DFT results

Crystal, Case, Functional, Ionization potential [eV]
α-magnesium hydride (001) surface, film 15.0 angstroms in thickness, DFT (r2SCAN), 5.71
ferroelectric orthorhombic hafnia (100) surface, film 7.9 angstroms in thickness, HSE06@PBE, 8.32
anticotunnite sodium sulphide (001) surface, film 4.2 angstroms in thickness, PBE+D4, 3.03
zinc-blende Si₀.₅Ge₀.₅ (110) surface, 9.8 Å thick hydrogen-passivated film, WC, 4.48